Ba2Y2O5 (C2/m), (100) surface, ending in O over Ba; r2SCAN; direction-averaged surface stress (tensile positive): 1.8 N/m
PdGe$_{2}$ (Fm-3m, No. 225), (111) surface plane, Ge-terminated, with Pd beneath; r2SCAN; direction-averaged surface stress (tensile positive): 1.2 N/m
BaMgMnF7 (P21/c), (010) surface, ending in F over F (out of 3 F), 2 F (out of 3 F) and Mg; r2SCAN+U; direction-averaged surface stress (tensile positive): 0.4 N/m
Sc$_{6}$Mg$_{3}$O (R-3m, No. 166), (01-12) surface plane, terminated by 2 Mg, with Sc beneath; r2SCAN; direction-averaged surface stress (tensile positive): 0.2 N/m
BeB2C2 (Pmmn), (010) surface, ending in Be over B4C4; r2SCAN; direction-averaged surface stress (tensile positive): -0.4 N/m
Li4P2O8·4H2O (P21/c), (001) surface, ending in H (out of OH) over O (out of OH), O, H, H, H, O, PO, LiO, O, 2 Li, O, LiO, PO, O, H, H, H, O, OH, OH and O; r2SCAN; direction-averaged surface stress (tensile positive): 0.0 N/m
YIrO$_{4}$ (P2$_{1}$/c, No. 14), (10-1) surface plane, terminated by 2 O, with O beneath; r2SCAN; direction-averaged surface stress (tensile positive): 0.7 N/m
Ba3Ag4Bi4 (Immm), (100) surface, ending in Ba3Ag4Bi4 over Ba3Ag4Bi4; r2SCAN+rVV10; direction-averaged surface stress (tensile positive): 0.7 N/m